Computed values

According to r2SCAN meta-GGA, CeCd₃P₃ (cerium cadmium phosphide) (No. 194) has a cell volume per atom of 24 Å³ per atom.
According to r2SCAN meta-GGA, Hf₂VS₄ (hafnium vanadium sulfide) (No. 12) has a size of the spin moment per vanadium atom with spin-orbit interaction included of 2.05 μ_B.
At the r2SCAN meta-GGA level, the Zr-Ag-Ga compound Zr₃AgGa₃ (No. 12) shows a shear modulus μ of 67.5 GPa, an E of 171 GPa, a negative ratio of transverse to axial strain of 0.27, a density of 7.41 g/cm³, a bulk modulus B of 123 GPa and a universal anisotropy index A^U of 0.35.
At the r2SCAN meta-GGA level, the Sc-Fe-Zn compound ScFeZn (No. 74) shows a ρλ along the worst axis of 45.6 ×10⁻¹⁶ Ω m².
According to r2SCAN meta-GGA, the Ca-Ag-Ga compound Ca₈Ag₂Ga (No. 8) has an E_form of -0.2 eV atom⁻¹.
According to r2SCAN+rVV10, RbRhNpS₃ (rubidium rhodium neptunium sulfide) (No. 11) has a density of states at the Fermi level with spin-orbit coupling of 0.40 per eV per atom.
At the r2SCAN meta-GGA level, Hf₂BiAs (hafnium bismuth arsenide) (No. 160) shows a density of states at the Fermi level of 0.072 per eV per atom.
At the HSE06 hybrid DFT level, RbRuH₂Cl₈ (No. 2) shows a calculated smallest direct gap of 1.97 eV.
According to r2SCAN meta-GGA, orthorhombic BaCeO₃ (No. 62) has a bulk elastic modulus of 120 GPa.
According to r2SCAN meta-GGA, Ni₄ZnN (nickel zinc nitride) (No. 15) has a real part ε1 of the complex permittivity for 633 nm light of -1.8 and an optical dielectric constant (imaginary part, 633 nm) of 20.
According to r2SCAN+rVV10, KTlSiS₃ (No. 12) has a density-of-states mass of conduction electrons of 1.4 m_0, an effective DOS Nc (T = 300 K) of 4.2e+19 cm^-3, an energy distance from the lowest conduction band to the next of 1.07 eV, a hole effective mass mh* of 1.0 m_0, a DOS effective mass m*_DOS (holes) of 2.2 m_0 and a Nv at 300 K of 8.2e+19 cm^-3.
According to r2SCAN+rVV10, Tl₄Ce₃MnSe₈ (thallium cerium manganese selenide) (No. 166) has a density of states at the Fermi level of 0.89 per eV per atom.
At the r2SCAN meta-GGA level, the Sc-Pd-Pt compound Sc₄Pd₅Pt (No. 12) shows an imaginary part of the interband dielectric function at 0.5 eV of 89, an imaginary part of the interband dielectric function at 0.75 eV of 42, an imaginary part of the interband dielectric function at 1 eV of 29, an imaginary part of the interband dielectric function at 1.25 eV of 22, an imaginary part of the interband dielectric function at 1.5 eV of 16 and an imaginary part of the interband dielectric function at 2 eV of 14.
At the r2SCAN+U+rVV10 level, TiICl₂ (No. 38) shows an energy separation to the next valence band of the same spin of 0.00 eV.
According to r2SCAN+rVV10, K₂HgSnSe₄ (potassium mercury tin selenide) (No. 121) has a m* of holes parallel to the (001) plane of 1.1 m_0 and a hole effective mass along c of 1.5 m_0.
According to r2SCAN+rVV10, Y₆NiTe₂ (yttrium nickel telluride) (No. 189) has a principal component of the electric field gradient at the nickel site of 8.25 ×10²¹ V/m², a Ni quadrupolar asymmetry parameter ηQ of 0.08, a magnitude of CQ(Ni) of 32.3 MHz, a frequency of the uppermost Ni NQR line of 16.2 MHz, a principal component of the electric field gradient at the tellurium site of -11.0 ×10²¹ V/m² and a Te quadrupolar asymmetry parameter ηQ of 0.08.
At the r2SCAN+U level, SrMg₁₄NiO₁₆ (strontium magnesium nickel oxide) (No. 47) shows a magnetic moment of 0.0 μ_B/atom.
At the r2SCAN meta-GGA level, BiCuW2O8 (P-1) shows a density-of-states mass of conduction electrons of 3.5 m_0, an effective DOS Nc (T = 300 K) of 1.6e+20 cm^-3, an energy distance from the lowest conduction band to the next of 0.33 eV, a hole effective mass mh* of 4.7 m_0, a DOS effective mass m*_DOS (holes) of 6.2 m_0 and a Nv at 300 K of 3.8e+20 cm^-3.
At the r2SCAN+rVV10 level, Ba₂HgThS₅ (barium mercury thorium sulfide) (No. 36) shows a 5p orbital population per Ba atom (occupied states) of 6.0, a centre of gravity of the occupied Ba 5p states with respect to the top of the valence band of -12.00 eV, a 5d orbital population per Hg atom (occupied states) of 9.9, a centre of gravity of the occupied Hg 5d states with respect to the top of the valence band of -6.25 eV, a 6d orbital population per Th atom (occupied states) of 2.3 and a 5f orbital population per Th atom (occupied states) of 0.7.
At the r2SCAN meta-GGA level, MgAl₆O₁₀ (magnesium aluminum oxide) (No. 8) shows a C11 of 387 GPa, a C12 of 131 GPa, a C13 of 97.8 GPa, a C22 of 405 GPa, a C23 of 99.8 GPa and a C33 of 395 GPa.
According to r2SCAN meta-GGA, Sc₁₀Sn₃Te₃ (scandium tin telluride) (No. 189) has a plasma frequency of 1.85 eV, a root-mean-square Fermi velocity of 2.41 ×10⁵ m/s, a product of resistivity and mean free path of 38.9 ×10⁻¹⁶ Ω m², a smallest intraband plasma frequency of 1.60 eV, a largest intraband plasma frequency of 2.28 eV and a figure of merit ρλ along the optimal transport axis of 27.5 ×10⁻¹⁶ Ω m².
According to r2SCAN+U+rVV10, Rb₂WBr₅Cl (No. 42) has an E_above_hull of 1 meV atom⁻¹ and a density of 4.66 g/cm³.
At the r2SCAN+U+rVV10 level, Tl₃Cd₂MnCl₉ (thallium cadmium manganese chloride) (No. 164) shows a dNN(Mn–Cl) of 2.49 angstrom, a dNN(Cd–Cl) of 2.57 angstrom and a dNN(Tl–Cl) of 3.57 angstrom.
According to r2SCAN meta-GGA, Ti₂Fe₃Sb₂ (titanium iron antimonide) (No. 160) has an E_form of -0.2 eV atom⁻¹.
According to r2SCAN+rVV10, (O₂)PtF₆ (No. 148) has a volume scaling exponent of the magnetic moment of 0.56 and a bulk modulus B of 16.8 GPa.
According to r2SCAN+rVV10, Rb4HBr2Cl (P2/m) has an average volume of rubidium atoms by Bader partitioning of 30.4 Å3, an average volume of hydrogen atoms by Bader partitioning of 26.6 Å3, an average volume of bromine atoms by Bader partitioning of 47.7 Å3 and an average volume of chlorine atoms by Bader partitioning of 39.4 Å3.
According to GW (G0W0 from r2SCAN), Ca₃P₃N₇ (No. 13) has a calculated smallest direct gap of 5.59 eV, a quasiparticle residue at the top of the valence band of 0.79 and a quasiparticle weight at the conduction band minimum of 0.83.
At the r2SCAN+rVV10 level, KUS₃ (potassium uranium sulfide) (No. 221) shows a density-of-states mass of conduction electrons of 6.0 m_0, an effective DOS Nc (T = 300 K) of 3.7e+20 cm^-3, a CB1–CB2 separation within the CBM spin channel of 0.00 eV, a hole effective mass mh* of 0.61 m_0, a DOS effective mass m*_DOS (holes) of 3.2 m_0 and a Nv at 300 K of 1.4e+20 cm^-3.
At the r2SCAN meta-GGA level, the La-Cu-Al-Sn compound La₂Cu₄AlSn₃ (No. 115) shows a density of states at the Fermi level of 0.39 per eV per atom.
According to r2SCAN meta-GGA, the Ba-Sr-Ag compound Ba₃SrAg (No. 8) has a density of states at the Fermi level of 0.72 per eV per atom.
At the r2SCAN meta-GGA level, the K-Au-Sn compound KAu₄Sn₆ (No. 70) shows a real part ε1 of the complex permittivity for 633 nm light of -9.5 and an optical dielectric constant (imaginary part, 633 nm) of 25.
According to r2SCAN meta-GGA, the Y-Rh-Ir-Ga compound YRhIrGa₂ (No. 119) has a 4d orbital population per Y atom (occupied states) of 1.8, an Y 4d-band center vs. EF (occupied states) of -2.67 eV, a 4d orbital population per Rh atom (occupied states) of 8.4, a Rh 4d-band center vs. EF (occupied states) of -2.49 eV, a 5d orbital population per Ir atom (occupied states) of 8.0 and an Ir 5d-band center vs. EF (occupied states) of -2.68 eV.